Calculated properties

half-Heusler LuAuSn, element: Au | PBEsol, harmonic | root-mean-square displacement of Au along one axis at 298 K by PBEsol: 0.081 Å
orthorhombic NaSi₂P₃ (space group Cmc2₁, #36) | HSE06, on the structure from r²SCAN+rVV10 | electronic permittivity in HSE06: 8.34
tetragonal AgBiCu₂Te₄ (space group I4̄2m, #121) | DFT-r2SCAN | net magnetic moment: 0.00 μB per atom
cubic perovskite TlMnCl₃ (space group Pm3̄m, #221) | DFT-HSE06 | calculated least direct gap: 5.08 eV | calculated band gap with spin-orbit coupling: 4.64 eV
orthorhombic YSI (space group Pmmn, #59) | r²SCAN+D4 | holes' least distance to the next band, among the states near their edge: 0.00 eV | hole mass in the lightest direction: 0.83 mₑ | hole mass in the heaviest direction: 1.42 mₑ | holes' distance to the next band at their edge: 0.20 eV | ratio of the heaviest to the lightest electron mass within the layers: 1.2 | electron mass in the lightest direction within the layers: 1.06 mₑ
AlSnSbO6 (space group P312) | DFT-HSE06 | formation energy: -1.88 eV per atom
rhombohedral Li₅Nb₅W₃O₂₄ (space group R3, #146) | DD-r²SCANH with spin-orbit coupling | calculated band gap: 5.00 eV
rhombohedral Cs₃Ag₃As₂ (space group R3̄m, #166) | DFT-PBEsol | formation energy: -0.34 eV per atom
Ba8HfSn7O24 (space group I4/mmm) | DFT-r2SCAN | net magnetic moment: 0.00 μB per atom
orthorhombic BaSi₂O₅ (space group Pnma, #62) | an optimally tuned hybrid (PBE-based, with a spin-orbit correction) | calculated excess of the least direct gap over the band gap, by the optimally tuned hybrid: 0.17 eV
LuSF (space group P213) | DFT-r2SCAN | bulk modulus: 91 GPa
tetragonal LiBiSb₂ (space group P4/mmm, #123) | r²SCAN+rVV10 | density: 7.23 g/cm³ | energy above competing phases: 76 meV/atom | cohesive energy: 2.62 eV/atom | states at Fermi level: 0.41 per eV per atom
BaGaH5 (space group P63mc) | DFT-r2SCAN | volume: 13.8 Å³ per atom
triclinic Ta(TeO₃)₂Cl (space group P1̄, #2) | DFT-r2SCAN | electronic permittivity: 4.58
Li7Ba2Pd (space group R3m) | DFT-PBEsol | density: 2.69 g/cm³ | states at Fermi level: 0.59 per eV per atom
hexagonal Hf₂BeSiTe (space group P6̄m2, #187) | phonons alone in r²SCAN, at 300 K | mean free path of electrons at 300 K in r2SCAN: 19.6 nm